Simulation summary

compound  symmetry  functional  lowest q = 0 optical phonon frequency ν<sub>opt</sub> (minus sign if imaginary) [cm-1]
Sb<sub>2</sub>GaP<sub>2</sub>As  No. 8  PET-OMat-S (machine-learned potential)  33.31
MnFePtCo<sub>5</sub>  No. 47  SevenNet-0 (machine-learned potential)  66.63